First-principles data

crystal	symmetry	method	result
CsAlW2O8	#166	DFT (r2SCAN)	energy of the self-trapped electron level below the conduction band edge 2.97 eV; self-trapping energy E_ST for electrons 1.21 eV; depth of the small electron polaron state localised on tungsten 2.97 eV
Sc2W3O12	Pbcn	DFT (r2SCAN)	energy of the self-trapped electron level below the conduction band edge 1.83 eV; self-trapping energy E_ST for electrons 0.54 eV
GeSi2O6	#15	DFT (r2SCAN)	energy of the self-trapped electron level below the conduction band edge 3.16 eV; self-trapping energy E_ST for electrons 0.81 eV
LiSrBiMoO6	P21	DFT (r2SCAN)	energy of the self-trapped electron level below the conduction band edge 1.44 eV; self-trapping energy E_ST for electrons 0.54 eV; electron self-trapping energy at a metal or metalloid site 0.54 eV
SrY4Si3O13	#1	DFT (r2SCAN)	energy of the self-trapped electron level below the conduction band edge 2.31 eV; self-trapping energy E_ST for electrons 0.59 eV; depth of the small electron polaron state localised on yttrium 2.31 eV
ordered PbZr0.8Ti0.2O3	#8	DFT (r2SCAN)	energy of the self-trapped electron level below the conduction band edge 1.83 eV; self-trapping energy E_ST for electrons 0.77 eV
SnWO4	Pnna	DFT (r2SCAN)	energy of the self-trapped electron level below the conduction band edge 1.11 eV; self-trapping energy E_ST for electrons 0.25 eV; electron self-trapping energy at a metal or metalloid site 0.25 eV
ordered LiTa0.125Nb0.875O3	#146	DFT (r2SCAN)	energy of the self-trapped electron level below the conduction band edge 1.06 eV; self-trapping energy E_ST for electrons 0.40 eV; depth of the small electron polaron state localised on niobium 1.06 eV
CaLaMgTaO6	#7	DFT (r2SCAN)	energy of the self-trapped electron level below the conduction band edge 1.84 eV; self-trapping energy E_ST for electrons 0.72 eV; depth of the small electron polaron state localised on tantalum 1.84 eV
ZrMoO5	C2/c	DFT (r2SCAN)	energy of the self-trapped electron level below the conduction band edge 2.00 eV; self-trapping energy E_ST for electrons 0.76 eV
Mg2WO5	#63	DFT (r2SCAN)	energy of the self-trapped electron level below the conduction band edge 1.19 eV; self-trapping energy E_ST for electrons 0.38 eV; depth of the small electron polaron state localised on tungsten 1.19 eV